Simulation summary

- 2H-AlN, Sb on the N site (Sb_N), net spin 3 μB at charge +3 and 2 μB at charge +2: HSE06 + one-dimensional multiphonon theory (remark: the spin is unsure; other routes probably dominate; the repulsion is overstated; such values missed their lab check badly, and real capture can be far faster) direct multiphonon hole capture cross-section at 300 K, charge state +2 1.6e-22 cm², direct multiphonon hole capture cross-section at 150 K, charge state +2 3.6e-24 cm², direct multiphonon hole capture cross-section at 450 K, charge state +2 9.5e-22 cm², hole capture coefficient C_p at 300 K by direct multiphonon capture, initial charge state +2 1.5e-15 cm³/s, E_a of the hole-capture cross-section σ_p(T) around 300 K (initial charge state q = +2) 0.12 eV
- 4H-SiC (P63mc), interstitial Ta, 4H polytype, charge +3, no free-carrier scattering, averaged over directions: PBEsol (partly with r2SCAN force constants) + T-matrix and Boltzmann transport (remark: the same calculation in r2SCAN missed its lab check on dopants that give free carriers; the defect's scattering is probably a little low; from a small supercell, whose images affect the defect strongly) lattice thermal conductivity (LTC) with 1 × 10^17 defects/cm^3 at T = 300 K 417 W m-1 K-1, k_L (300 K, defect conc. 1e18 cm⁻³) 366 W m-1 K-1, lattice heat conductivity for 1 × 10¹⁹ defects per cubic centimeter at 300 K 240 W m-1 K-1, 300 K lattice thermal conductivity at a defect density of 1E20 cm-3 92.8 W m-1 K-1
- rutile TiO2 (P42/mnm), Ru on the Ti site (Ru_Ti), charge +3, spin 1/2, about Cs symmetry, nucleus: Ti with 6 O at 1.84 to 2.11 Å, 3.09 Å from the atom with the most spin, mean of 2 alike: PBEsol on HSE06 geometries Voronoi spin population of the atom 0.018 electrons
- the aqueous cleavage of the Si-O bond of Si(C6H5)(OH)2-OSiH3 (a cluster model of a low-k film or a silane's monolayer) by water (helped by H3PO4), 3 further explicit waters, etchant at 1 mol/L, associative path: LC-ωPBE-D3(BJ)/SMD//B3LYP-D4 (remark: this method missed its lab check; the change with temperature is unreliable) log10(k_Eyring/s⁻¹) per bond at 80 °C with 1 mol/L etchant -1.0, log10(k_Eyring/s⁻¹) per bond at 160 °C with 1 mol/L etchant -0.7